tetragonal CaRhIrAl2 (P4/nmm, tetragonal) / r2SCAN meta-GGA / interband imaginary permittivity ε″ at 0.5 eV 64 / interband imaginary permittivity ε″ at 0.75 eV 51 / interband imaginary permittivity ε″ at 1 eV 28 / interband imaginary permittivity ε″ at 1.25 eV 25 / interband imaginary permittivity ε″ at 1.5 eV 28 / interband imaginary permittivity ε″ at 2 eV 22